{"formula": "As1 Cd1 I1 Zn1", "sg": "R3m", "case": "(11-20) surface plane, 6.6 Å slab", "xc": "PBE", "remark": "doubtful: it includes the strain energy of another functional's geometry", "specific surface energy [J/m2]": 0.2}
{"formula": "B2 Co1 Fe1", "sg": "Amm2", "case": "(010) surface plane, 5.7 Å slab", "xc": "PBE", "specific surface energy [J/m2]": 3.2}
{"formula": "H1 Na1", "sg": "Fm-3m", "case": "(001) surface plane, 16.8 Å slab", "xc": "PBE", "ionisation energy [eV]": 4.2}
{"formula": "In1 N1 Ti1 Zr1", "sg": "P-6m2", "xc": "SevenNet-0 (machine-learned potential)", "softest optical mode frequency at q = 0 (negative if unstable) [cm⁻¹]": 50.86}
{"formula": "Ag1 Cu1 Pt1 Zn1", "sg": "Pmm2", "xc": "r2SCAN", "density of states within about 0.4 eV of the Fermi energy [states/eV per atom]": 0.292}
{"formula": "Cl1 Ni3 P1 Sn2", "sg": "R3m", "case": "neutral missing Cl atom, supercell size: 28 atoms", "xc": "PBE", "density of states within about 0.4 eV of the Fermi energy [states/eV per atom]": 0.545}
{"formula": "InGa5P5Sb", "sg": "P3m1", "case": "neutral P-on-Ga antisite (site 4 of 5), 36-atom cell", "xc": "LDA", "net spin magnetization integrated over the cell [μB]": 0.009, "maximum spin magnetic moment on a single atom [μB]": 0.000}
{"formula": "α-cristobalite SiO2", "case": "(100) surface plane, 5.1 Å slab", "xc": "LDA", "ionisation energy [eV]": 8.9, "measured": "SiO2 (amorphous): ionisation energy = 9.4 eV"}
{"formula": "Ag5 Br1 Cl3 I1", "sg": "Imm2", "xc": "GFN1-xTB (tight binding)", "ω_max(Γ) of the simulation cell [cm⁻¹]": 190.2}
{"formula": "Cr2S3", "sg": "R-3", "case": "neutral Cr vacancy (site 2 of 3), 30-atom cell", "xc": "PBE", "remark": "doubtful: the moment doesn't fit the electron count, so bands are partly filled on this k-mesh", "net spin magnetization integrated over the cell [μB]": 1.501, "maximum spin magnetic moment on a single atom [μB]": 2.842}
{"formula": "Ba1 Si4 Sr1", "sg": "P2/m", "case": "Ge-for-Si substitution (site 1 of 2), site fraction 1/16", "xc": "PBEsol", "ΔE_sub [eV]": -0.1}
{"formula": "Al2 Li3", "sg": "R-3m", "case": "(0001) surface plane, 18.8 Å slab", "xc": "PBE", "workfunction [eV]": 4.2}